Formula; Space group; Case; Method; Remark; Substitution energy E_sub [eV]
ordered Cd0.375Hg0.5Zn0.125S; Pm; Ga substitutional on Cd (site 3 of 3), 1 out of 6; HSE; doubtful: it includes the strain energy of another functional's geometry; 0.9
RuZrSb; F-43m; Pb substitutional on Sb, 1 out of 8; PET-MAD-S 1.6 (machine-learned potential); -; 1.6
GaSrBa2; P4/mmm; Rb substitutional on Ba, 1 out of 16; GGA-PBEsol; -; 0.9
ordered Ga0.25Al0.75Sb; Pmm2; Te substitutional on Sb (next to 3 Al and 1 Ga), 1 out of 16; DFT-LDA; doubtful: it includes the strain energy of another functional's geometry; 0.5